Calculated properties

With MACE-MPA-0 (machine-learned potential), we obtain for a neutral C monovacancy (next to 5 Nb and 1 Ti) in triclinic TiNb₄TaC₆ (space group P1) (supercell size: 36 atoms, reference: pure elements) a formation energy of 0.12 eV. Calculations on a (100)-oriented surface of tetragonal WCo₂Ni (space group I4̄m2) (film 7.1 angstroms in thickness) with vdW-DF-cx (remark: doubtful: it includes the strain energy of another functional's geometry) yield a surface energy of 3.70 J/m². With optB88-vdW, we obtain for the (11-20) surface of La3N2S (space group P-3m1) (7.6 Å film) (remark: doubtful: it includes the strain energy of another functional's geometry) a surface energy of 1.29 J/m². Calculations on a (100)-oriented surface of tetragonal UIr₂Si₂ (space group P4/nmm) (film 6.1 angstroms in thickness) with PBEsol+SOC (remark: not the ground state) yield a work function of 4.38 eV. Calculations on a (100)-oriented surface of monoclinic Co₄Ni (space group C2/m) (film 10.6 angstroms in thickness) with MS-PBEl yield a net magnetic moment of 1.58 μB per atom. Calculations on Pd8Bi3P (space group Cm) with DFT (PBEsol) yield a formation energy of -0.31 eV per atom. With GW (G0W0 from r2SCAN), we obtain for rhombohedral La₂Cu₂SO₃ (space group R3̄m) an onset of strong absorption (10 per μm) of 3.439 eV, a reflectance at 589 nm of 16.51 %, a refractive index at 589 nm of 2.369, an extinction coefficient at 589 nm of 0.000, a refractive index at 193 nm of 2.008 and an extinction coefficient at 193 nm of 1.103. Calculations on a (100)-oriented surface of tetragonal MgCdS₂ (space group P4̄m2) (film 6.1 angstroms in thickness) with DFT (PBEsol) yield an electron affinity of 3.74 eV. Calculations on the (110) surface of TlPS3 (space group Immm) (20.5 Å film) with optB88-vdW (remark: doubtful: it includes the strain energy of another functional's geometry) yield a surface energy of 0.19 J/m². With evGW@r2SCAN, we obtain for a neutral Te-on-Pb antisite defect (site 1 of 4) in triclinic Pb₈S₄Se₃Te (space group P1̄) (32-site supercell) a calculated widest gap near the Fermi level of 0.398 eV and a calculated gap between filled and empty levels of 0.398 eV. With DFT (PBEsol), we obtain for Nb substituting for Ti in L12 TiCo3 (space group Pm-3m) (1 in 8) a substitution energy of 0.32 eV. Calculations on tetragonal AgZnVO₄ (space group I4̄) with PBEsol+U yield a mean electron effective mass of 0.80 electron masses.